First-principles data

Within DFT-r2SCAN, YSnGe (Cmcm, no. 63) is found to have a mean Bader atomic volume of yttrium of 16.6 Å³, a mean Bader atomic volume of tin of 28.6 Å³ and a mean Bader atomic volume of germanium of 26.5 Å³.
BaSrAg (C2/m, no. 12) was studied in DFT-r2SCAN, where its mean Bader atomic volume of barium equals 40.3 Å³, its mean Bader atomic volume of strontium equals 40.7 Å³ and its mean Bader atomic volume of silver equals 48.9 Å³.